Within r2SCAN, CsH2PO4 (P21) is found to have a ΔHf of -1.96 eV atom⁻¹. Experiment gives CsH2PO4 (P21/m) a formation enthalpy of -374 kcal/mol, or -2.027 eV/atom (298 K).
Within r2SCAN, CaMnGa2Si (P4/nmm) is found to have a ΔHf of -0.45 eV atom⁻¹.
Within r2SCAN, intermetallic Li₁₀Ir₄Ga₅ (#166) is found to have a ΔHf of -0.42 eV atom⁻¹.
thallium copper zirconium telluride (Tl₂Cu₂ZrTe₄) (#21) (no spin) was studied in r2SCAN, where its ΔHf equals -0.51 eV atom⁻¹.
intermetallic Ti₃PdPt₂Sn₃ (#156) was studied in r2SCAN, where its ΔHf equals -0.83 eV atom⁻¹.
Within r2SCAN, intermetallic NbIrBe (#189) is found to have a ΔHf of -0.64 eV atom⁻¹.
Within HSEsol, K2GeCl6 (I4/m) is found to have a ΔHf of -1.50 eV atom⁻¹.
uranium titanium nitride (UTi₄N₅) (#166) was studied in r2SCAN, where its ΔHf equals -1.83 eV atom⁻¹.
ordered Ga₀.₆Al₀.₄As (#5) was studied in r2SCAN, where its ΔHf equals -0.52 eV atom⁻¹.
Within PBE0, lead zinc fluoride (Pb₂ZnF₆) (#164) is found to have a ΔHf of -2.37 eV atom⁻¹.
LiBPO4F (Cc) was studied in r2SCAN, where its ΔHf equals -2.63 eV atom⁻¹.
Ba4Sb2IBr (R-3m) was studied in r²SCAN+rVV10, where its ΔHf equals -1.73 eV atom⁻¹.
Within PBEsol, intermetallic ThIn (#139) is found to have a ΔHf of -0.32 eV atom⁻¹.
Within PBE, intermetallic Fe₃Zn (#221) is found to have a ΔHf of 0.03 eV atom⁻¹.
CrPS (#31) was studied in r2SCAN, where its ΔHf equals -0.66 eV atom⁻¹.
Within PBE, intermetallic Cs₄Sn₉ (#107) (no spin) is found to have a ΔHf of -0.27 eV atom⁻¹.
Within r²SCAN+rVV10, Li7LaGe2 (R-3m) (no spin) is found to have a ΔHf of -0.37 eV atom⁻¹.
OsBe (Pm-3m) was studied in r2SCAN, where its ΔHf equals -0.01 eV atom⁻¹.
Within r²SCAN+rVV10, CsLuI₂Cl₂ (#15) is found to have a ΔHf of -2.08 eV atom⁻¹.
CaCr3O4 (Pm-3n) was studied in r2SCAN, where its ΔHf equals -2.29 eV atom⁻¹.
Within r²SCAN+rVV10, Sr₂SiO₄ (#139) is found to have a ΔHf of -3.15 eV atom⁻¹. Measurements on Sr2SiO4 (Pnma) find a formation enthalpy of -2270.5 kJ/mol (298 K).
Within r2SCAN, gold iridium oxide (Au₄IrO₄) (#87) is found to have a ΔHf of 0.03 eV atom⁻¹.
Within r2SCAN, thallium bismuth oxide (TlBiO₂) (#11) is found to have a ΔHf of -1.07 eV atom⁻¹.
B₂O₃ (#5) was studied in r2SCAN, where its ΔHf equals -2.51 eV atom⁻¹. Experiment gives B2O3 (phase not stated) a formation enthalpy of -1273 kJ/mol, or -2.639 eV/atom (298 K).
vanadium rhenium chloride (VReCl₆) (#225) was studied in r²SCAN+rVV10, where its ΔHf equals -1.00 eV atom⁻¹.
Within r2SCAN, tungsten manganese boride (WMnB₂) (#119) is found to have a ΔHf of -0.43 eV atom⁻¹.
YAuBi (Pnma) was studied in r2SCAN, where its ΔHf equals -0.68 eV atom⁻¹.
Within r2SCAN, CsOs(PO4)2 (P-3) is found to have a ΔHf of -2.02 eV atom⁻¹.
Within r²SCAN+rVV10, MgTeO₃ (#1) is found to have a ΔHf of -1.88 eV atom⁻¹.
Within r²SCAN+rVV10, thallium silver cadmium sulfide (TlAgCd₂S₄) (#82) is found to have a ΔHf of -0.48 eV atom⁻¹.
KLiGeF₆ (#159) was studied in HSEsol, where its ΔHf equals -2.89 eV atom⁻¹.
chalcopyrite MnGeAs₂ was studied in r2SCAN, where its ΔHf equals -0.19 eV atom⁻¹.